Computed values

## Ge$_9$Si in R3m
SevenNet-0 (machine-learned potential) results
shear modulus (Hill average): 15.90 GPa
Young's modulus (Hill average): 43.07 GPa
elastic constant C11: 71.36 GPa
elastic constant C12: 38.97 GPa
elastic constant C13: 38.52 GPa
elastic constant C33: 69.07 GPa